Br2 Cl1 P1 Sc2 (Pmmm) by PBE → mean distance from Cl to its 2 nearest neighbours 2.586 Å